Computed values

[DD-PBE0] a-InGaZnO (In:Ga:Zn = 2:1:2) with one O atom replaced by N, O site, d(O–Zn) = 1.93, 1.93 Å and d(O–In) = 2.16, 2.22 Å in the pristine structure (remark: a learned potential made the glass; not checked against measurements, and a related check on crystals missed; one site in one model): transition level below conduction band (+1/-1) = 1.32 eV, transition level above valence band (+1/-1) = 1.83 eV
[hybrid DFT (HSE06)] F on O's site in amorphous In-Ga oxide (In:Ga = 2:1), at an O site originally bonded to Ga at 1.92 Å, Ga at 1.94 Å, In at 2.06 Å (remark: a learned potential made the glass; not checked against measurements; one site in one model; includes a lasting rearrangement of the glass): transition level below conduction band (+1/-1) = -1.26 eV
[hybrid DFT (HSE06)] an O vacancy holding one H in amorphous InGaZnO4 (cooled at 270 K/ps), mean over 3 sites with 2 In + 2 Zn around the site (remark: a learned potential made the glass; not checked against measurements; the RPA puts such levels lower in energy; leaves out sites that trap nothing; some of its traps are shallow in r2SCAN, and may ionise in a larger cell): transition level below conduction band (+1/-1) = -0.63 eV, transition level below conduction band (+1/-1, after any downhill hop at each charge) = -0.69 eV
[HSE06 (relaxed in HSE06)] Cl-doped amorphous In-Ga-O (one Cl_O, In:Ga = 3:1), at the oxygen site bound to gallium at 1.84 and 1.88 Å and to indium at 2.18 Å before defect formation (remark: a learned potential made the glass; not checked against measurements; one site in one model; the ion has left its site, so it's more like an interstitial near a neutral vacancy): transition level below conduction band (+1/-1) = -0.70 eV
[hybrid DFT (HSE06)] oxygen interstitial defect in a-In-Ga-O, In/Ga = 1/2, site whose relaxed q = 0 state is a peroxy group, bonds in Å: first O to Ga 1.95 and In 2.20, second O to Ga 2.02 and In 2.17 (remark: a learned potential made the glass; not checked against measurements, and a related check on crystals missed; a single hole may be bound too weakly; one site in one model): transition level below conduction band (0/-1) = 0.72 eV, transition level below conduction band (-1/-2) = 1.34 eV, transition level above valence band (0/-1) = 2.16 eV, transition level above valence band (-1/-2) = 1.55 eV
[HISS] oxygen interstitial (O_i) in a-In-Ga-Zn-O with In:Ga:Zn = 3:1:2, at a site where it rests at charge 0 as a peroxide ion, with O bonded to Ga at 1.95 Å, Zn at 2.38 Å, and O bonded to Zn at 1.98 Å, In at 2.40 Å, In at 2.50 Å (remark: a learned potential made the glass; not checked against measurements, and a related check on crystals missed; one site in one model; includes a lasting rearrangement of the glass): transition level below conduction band (0/-2) = 1.00 eV, transition level above valence band (0/-2) = 2.22 eV
[DFT (r2SCAN)] interstitial O in amorphous In-Ga-Zn oxide (In:Ga:Zn = 10:1:1), at a site where it rests at charge 0 as a peroxide ion, with O bonded to In at 2.09 Å, In at 2.24 Å, and O bonded to Zn at 2.06 Å, In at 2.14 Å (remark: a learned potential made the glass; not checked against measurements, and a related check on crystals missed; a single hole may be bound too weakly; one site in one model; a lower form of another sort isn't counted): transition level below conduction band (0/-1) = 0.40 eV, transition level below conduction band (-1/-2) = 0.90 eV, transition level above valence band (0/-1) = 0.80 eV, transition level above valence band (-1/-2) = 0.30 eV
[HISS] N-doped amorphous Ga-Zn-O (one N_O, Ga:Zn = 1:1), Ga–O bond distances of 1.88, 1.88 and 1.97 Å at this oxygen site before the defect is introduced (remark: a learned potential made the glass; not checked against measurements, and a related check on crystals missed; one site in one model): transition level below conduction band (+1/-1) = 1.96 eV, transition level above valence band (+1/-1) = 2.14 eV
[hybrid DFT (HSE06)] (O2)_i in a-GaZnO (Ga:Zn = 1:5), void-adjacent site, q = 0 geometry: triplet O2, d(O–Zn) = 2.49 Å, no metal bond on the second O (remark: a learned potential made the glass; not checked against measurements, and a related check on crystals missed; one site in one model): transition level below conduction band (0/-2) = 0.51 eV, transition level below conduction band (0/-1) = 0.55 eV, transition level below conduction band (-1/-2) = 0.47 eV
[HISS] O_i in a-In2O3, where at net charge 0 the defect is a peroxide dumbbell, its two O ends bound to In at 2.23/2.31/2.49 Å and 2.16/2.43 Å respectively (remark: a learned potential made the glass; not checked against measurements, and a related check on crystals missed; a single hole may be bound too weakly; one site in one model): transition level below conduction band (0/-1) = 0.57 eV, transition level below conduction band (-1/-2) = 1.36 eV, transition level above valence band (0/-1) = 2.26 eV, transition level above valence band (-1/-2) = 1.47 eV
[DFT (r2SCAN)] interstitial H in amorphous In-Ga-Zn oxide (In:Ga:Zn = 4:2:3), 168-atom sample no. 4 (remark: a learned potential made the glass; not checked against measurements; the RPA puts such levels lower in energy): transition level below conduction band (+1/-1, between each charge's most stable site, counting only the hydride at -1) = -1.17 eV, transition level below conduction band (+1/-1, between each charge's most stable site) = -1.03 eV
[DD-PBE0] N on O's site in amorphous In-Ga-Zn oxide (In:Ga:Zn = 3:2:1), at an O site originally bonded to Ga at 1.88 Å, Zn at 1.98 Å, In at 2.36 Å, In at 2.58 Å (remark: a learned potential made the glass; not checked against measurements, and a related check on crystals missed; a single hole may be bound too weakly; one site in one model): transition level below conduction band (+1/0) = 1.24 eV, transition level below conduction band (0/-1) = 1.44 eV, transition level above valence band (+1/0) = 2.03 eV, transition level above valence band (0/-1) = 1.82 eV
[DFT (r2SCAN)] oxygen interstitial defect in a-In-Zn-O, In/Zn = 1/1, at a site where it rests at charge 0 as a peroxide ion, with O bonded to In at 2.19 Å, In at 2.23 Å, In at 2.30 Å, and O bonded to Zn at 1.99 Å, In at 2.27 Å (remark: a learned potential made the glass; not checked against measurements, and a related check on crystals missed; a single hole may be bound too weakly; one site in one model; includes a lasting rearrangement of the glass): transition level below conduction band (0/-1) = 0.63 eV, transition level below conduction band (-1/-2) = 0.57 eV, transition level above valence band (0/-1) = 0.20 eV, transition level above valence band (-1/-2) = 0.26 eV
[HISS] hydrogen interstitial defect in a-In-Zn-O, In/Zn = 1/3, independent structural model 6 with 153 atoms (remark: a learned potential made the glass; not checked against measurements): transition level below conduction band (+1/-1, between each charge's most stable site, counting only the hydride at -1) = -0.90 eV, transition level below conduction band (+1/-1, between each charge's most stable site) = -0.88 eV
[hybrid DFT (HSE06)] N-doped amorphous Ga-Zn-O (one N_O, Ga:Zn = 5:1), Ga–O bond distances of 1.84, 1.92 and 1.96 Å at this oxygen site before the defect is introduced (remark: a learned potential made the glass; not checked against measurements, and a related check on crystals missed; a single hole may be bound too weakly; one site in one model): transition level below conduction band (+1/0) = 1.88 eV, transition level below conduction band (0/-1) = 1.32 eV, transition level above valence band (+1/0) = 1.75 eV, transition level above valence band (0/-1) = 2.31 eV
[DFT (r2SCAN)] interstitial O in amorphous Ga-Zn oxide (Ga:Zn = 2:1), at a site where it rests at charge 0 as a peroxide ion, with O bonded to Ga at 1.90 Å, Zn at 2.15 Å, Zn at 2.31 Å, and O bonded to Zn at 2.01 Å, Zn at 2.04 Å (remark: a learned potential made the glass; not checked against measurements, and a related check on crystals missed; the RPA puts such levels lower in energy; one site in one model): transition level below conduction band (0/-2) = 1.38 eV